## VCr2 (space group Fd-3m)
SCAN+rVV10 results
calculated bandgap energy: 0.00 eV

## Y6In3O2 (yttrium indium oxide) (space group I4/mmm)
MACE-MPA-0 (machine-learned potential) results
atomic volume: 24.8 Å³/atom

## Ti2Sn intermetallic (space group P63/mmc), Si at the Sn position, substituted fraction x = 1/12
DFT-PBEsol results
electronic density of states near the Fermi level (within about 0.4 eV): 0.905 states/eV per atom

## RbGeSbBr6 (space group P312), neutral Rb self-interstitial, supercell of 27 atoms
MS1 results
total spin magnetic moment of the cell: 1.001 Bohr magnetons

## CrPt5 intermetallic (space group P4/mmm), (110) slab, 3.8 Å thick film
MS1 results
remark: doubtful
workfunction: 5.62 eV

## Cd2SSe (space group R3m), neutral vacancy on the Cd sublattice (site 2 of 8), relative to the pure elements, supercell of 48 atoms
DFT-PBEsol results
E_form: 3.68 eV

## HfPdCuSi2 (hafnium palladium copper silicide) (space group I-4m2), (100) slab, 7.5 Å thick film
r²SCAN+D3(BJ)-ATM+SOC results
electronic density of states near the Fermi level (within about 0.2 eV): 0.352 states/eV per atom

## atokite (Pd3Sn), Mo at the Pd position, substituted fraction x = 1/24
DFT (r2SCAN) results
unit-cell edge length a: 4.011 Å
average distance from the impurity site to the 12 nearest atoms: 2.842 Å
ΔV/V (per-atom volumes): 0.665 %

## Co9AgCu2 (space group C2/m)
DFT-PBEsol results
electronic density of states near the Fermi level (within about 0.4 eV): 1.198 states/eV per atom
degree of spin polarisation around E_F: -74.36 %
largest single-site spin moment (m_max): 1.763 Bohr magnetons

## Sc5Te3 (scandium telluride) (space group P-31m)
hybrid DFT (HSE06) results
electronic density of states near the Fermi level (within about 0.4 eV): 0.605 states/eV per atom

## Hf6PtIn2 intermetallic (space group P-62m), neutral antisite Hf on the In sublattice, relative to the pure elements, supercell of 27 atoms
r²SCAN+SOC results
E_form: 0.87 eV

## Fe4Pd3Ni (space group I4/mmm)
DFT (r2SCAN) results
electronic density of states near the Fermi level (within about 0.4 eV): 0.622 states/eV per atom
degree of spin polarisation around E_F: -59.18 %
largest single-site spin moment (m_max): 3.186 Bohr magnetons

## CaAl4 intermetallic (space group Fmmm)
DFT-PBEsol results
atomic volume: 20.7 Å³/atom

## Ir8Rh intermetallic, thin film exposing the (100) face, roughly 8 Å in thickness, a {110} face of the cubic parent, outermost iridium substituted with gold
DFT (r2SCAN) results
electronic density of states near the Fermi level (within about 0.2 eV): 1.188 states/eV per atom

## PdNi2Ge4 (palladium nickel germanide) (space group R-3m)
r²SCAN+SOC results
electronic density of states near the Fermi level (within about 0.4 eV): 0.330 states/eV per atom

## AuCoS2 (space group P2/c)
MACE-MPA-0 (machine-learned potential) results
formation enthalpy: -0.26 eV per atom